Simulation summary

## Cl-covered Si₀.₅Ge₀.₅(100) surface (2×1, 1 Cl on each dimer atom), etch step (*Si)GeCl3 + *Ge-Cl → *Si + *Ge + GeCl4(g) (GeCl4 leaving, with a neighbour's Cl; once the site has reacted with 2 Cl2), at the Ge that starts bonded to Cl at 2.18, Cl at 2.18, Cl at 2.19, Cl at 2.78 and Si at 2.53 Å, whose 2.53 Å bond breaks, 1.22 nm² cell
r2SCAN+rVV10 results
remark: includes the strain of a crowded layer; may include the relief of strain in an etched pit; one random arrangement of the alloy
change in perpendicular dipole moment per cell from the starting surface to the end of the step (positive towards the vacuum, any evolved gas removed): 0.22 e Å

## GaN(10-10), with one NH2 on each top Ga and one H on each top N, reaction NH2* + HCOOH → O2CH* + NH3 (surface group's replacement), 0.99 nm² cell
r2SCAN+rVV10 results
net change over the step in the simulation cell's out-of-plane dipole (positive outwards, initial surface to final surface, any gas-phase product removed): -0.22 e Å